Calculated properties

the gas-phase ligand exchange Co(Me-amd)2 + Zn(C2H5)2 → Co(Me-amd)(C2H5) + Zn(Me-amd)(C2H5), Me-amd: N,N'-dimethylacetamidinate by ωB97X-D3(BJ) (remark: a ground state's spin is unsure) -> length of the new cobalt–carbon bond in the first reaction product 1.98 Å, Co-C Mayer BO (bond formed, product 1) 0.99, Hirshfeld charge of Co in the first product 0.41 e
transition state of the gas-phase reaction CoCp2 + Si(NH2)4 → Co(NH2)Cp + Si(NH2)3(cyclo[CHCHCHCHCH]), quartet path; second reactant: a molecular model of an amino group; surface modeled: silicon nitride by ωB97X-D3(BJ) (remark: another of the model's groups binds in the highest saddle, which may lie too low) -> d(Co–C) of the breaking bond 2.82 Å, Mayer bond order of the breaking Co–C bond 0.12, d(Si–N) of the breaking bond 1.81 Å, Mayer bond order of the breaking Si–N bond 0.91, forming Co–N bond length 2.09 Å, Mayer bond order of the forming Co-N bond 0.47
transition state of the gas-phase protolysis Co(EtCp)2 + N2H4 → Co(NH2NH)(EtCp) + EtCpH, doublet path; EtCpH: 1-ethylcyclopentadiene by ωB97X-D3(BJ) -> d(Co–C) of the breaking bond 2.19 Å, Mayer bond order of the breaking Co–C bond 0.77, d(H–N) of the breaking bond 1.61 Å, Mayer bond order of the breaking H–N bond 0.18, forming Co–N bond length 1.89 Å, Mayer bond order of the forming Co-N bond 0.85